Computed values

Si2B3O4N3 (P1) by r2SCAN => E_form -2.16 eV per atom
ZnTlAs (P63/mmc) by r2SCAN => net magnetic moment μ 0.00 μ_B/atom
TlAlF4 (P4/mmm) by HSE06 => theoretical smallest direct gap 5.51 eV
Ba3Hg2O5 (P-3m1) by r²SCAN+rVV10 => atomic volume 22.7 Å³/atom